First-principles data

Q: What does HSE06 give for a titanium substitutional on hafnium (4-fold site) in Hf3NbCN2 (I4mm) (substitution level 1/15) (remark: doubtful: it includes the strain energy of another functional's geometry)?
A: The substitution energy is -0.07 eV.

Task: estimate the PBEsol result for Hf2ZrS4Se2 (Cm) (remark: doubtful: it includes the strain energy of another functional's geometry).
Answer: formation energy from the elements -1.51 eV per atom